First-principles data

- AlPtPd2 [C2/m, monoclinic]: r2SCAN elastic Debye temperature θ_D 317.9 K
- NaAg3ZrSe2S2 [Cmm2, orthorhombic]: HSE06 elastic Debye temperature θ_D 186.1 K
- SrNi2Si [Pmmn, orthorhombic]: PBEsol elastic Debye temperature θ_D 312.1 K
- Hf3NbCN2 [Imm2, orthorhombic]: PBEsol elastic Debye temperature θ_D 447.0 K
- Ti2NAs [R3m]: PBEsol elastic Debye temperature θ_D 643.4 K
- Ti2NiAs [P2_1/m, monoclinic]: PBEsol elastic Debye temperature θ_D 467.9 K
- HfCoSi2 [Cmcm, orthorhombic]: PBEsol elastic Debye temperature θ_D 369.2 K
- Ga2AlP2Sb [Cm]: MACE-MPA-0+D3(BJ) (machine-learned potential) elastic Debye temperature θ_D 349.9 K